gas-phase reaction Mo(PhEt)2 → Mo(PhEt) + PhEt, PhEt: ethylbenzene / PBE0-D3(BJ) / shortest Mo-C distance to the leaving ligand in the reactant: 2.261 Å / longest Mo-C distance to the leaving ligand in the reactant: 2.272 Å / total Wiberg-Mayer bond order to the leaving ligand: 2.02 / Bader charge on the leaving ligand in the reactant: -0.47 e / electronic dissociation energy to unrelaxed fragments: 397 kJ/mol